Ce3Th4O14 (C2/m) / r2SCAN / elongation of the equilibrium crystal habit 1.002 / equilibrium morphology flatness 1 / percentage area of the main crystallographic form in the equilibrium habit 50 % / area-averaged γ of the equilibrium crystal shape (ECS) 0.91 J/m² / E_form (5 nm NP) -3.868 eV atom⁻¹ / degree of sphericity of the equilibrium crystal habit 0.85
Fe2Pd6Cu (Fmmm), neutral vacant iron site (Va(Fe)), under iron-rich conditions / r2SCAN / formation enthalpy 1.27 eV
Ir2AlGe2 (P-3m1), (01-11) surface / r2SCAN / WF 4.67 eV
Hf24SnSi7O64 (P-42m) / HSE06 / calculated Eg (with SOC) 6.16 eV